DFT results

With MACE-MPA-0 (machine-learned potential), we obtain for ZrMnO3 in R3c, No. 161 (-2% biaxial strain in the (0001) plane) an E_strain of 9.191 meV atom⁻¹ and a mean in-plane stress σ∥ (positive = tensile) of -5.618 GPa.

With LDA, we obtain for CuAlSiSe4 in I-4 a min. optical phonon freq. at Γ (imag. as negative) of 75.13 1/cm.